Simulation summary

| crystal | symmetry | case | method | remark | energy of substitution [eV] |
|---|---|---|---|---|---|
| Mo3SnS7Te | P3m1 | V substituting for Mo (site 1 of 3), 1 in 9 | rVV10 | - | -0.12 |
| ordered TaWS3.5Te0.5 | P1 | Nb-for-Ta substitution (Nb_Ta) (4-fold site), 1 in every 4 substituted | DFT (r2SCAN) | doubtful: it includes the strain energy of another functional's geometry | -0.14 |
| AlZr3C2 MAX phase | P63/mmc | Ga-for-Al substitution (Ga_Al), 1 in every 6 substituted | DFT (r2SCAN) | - | -0.31 |
| cubic perovskite FeBaO3 | - | vanadium-for-Fe substitution, 1 in every 7 substituted | DFT (r2SCAN) | - | -4.53 |
| In4La3Ge | I4/mcm | Sn-for-In substitution (Sn_In), 1 in every 16 substituted | MACE-MPA-0 (machine-learned potential) | - | -0.52 |
| NbSiSe | P4/nmm | Ga-for-Si substitution (Ga_Si), 1 in every 8 substituted | rVV10 | - | 0.45 |
| hexagonal GST147 | - | Ir-for-Ge substitution (Ir_Ge), 1 in every 4 substituted | vdW-DF3-opt2 | doubtful: it includes the strain energy of another functional's geometry | 1.09 |
| IrMgP | Pnma | Al-for-Mg substitution (Al_Mg), 1 in every 8 substituted | hybrid DFT (HSE06) | doubtful: the cell isn't fully relaxed | 1.02 |
| ordered Cd0.5Zn0.5O | R3m | Cl-for-O substitution (Cl_O) (next to 3 Cd and 1 Zn), 1 in every 16 substituted | r²SCAN+rVV10 | - | 1.21 |
| In2BaO4 | P21/m | Si-for-In substitution (Si_In) (site 1 of 2), 1 in every 8 substituted | DFT (r2SCAN) | - | -0.11 |
| Zn4KP3 | R-3m | Hg-for-Zn substitution (Hg_Zn) (4-fold site), 1 in every 16 substituted | r²SCAN+D4+SOC | doubtful: it includes the strain energy of another functional's geometry | 0.90 |
| hafnium tritelluride | P21/m | Ti-for-Hf substitution (Ti_Hf), 1 in every 8 substituted | PET-OMAD-S (machine-learned potential) | doubtful: it includes the strain energy of another functional's geometry | 0.53 |
| AgInS2 | Pmn21 | Te substituting for S (next to 1 Ag and 3 In), 1 in 16 | DFT (r2SCAN) | - | 0.51 |
| Ti2WZr2C5 | R3m | Ta-for-Zr substitution (Ta_Zr) (site 1 of 2), 1 in every 8 substituted | hybrid DFT (HSE06) | - | -0.10 |
| In9Zr2 | P-3m1 | Ta-for-Zr substitution (Ta_Zr), 1 in every 6 substituted | PET-OMAD-S (machine-learned potential) | - | 2.13 |
| NbVMo6 | P4/mmm | W substituting for Mo (site 2 of 3), 1 in 24 | DFT (r2SCAN) | - | -0.06 |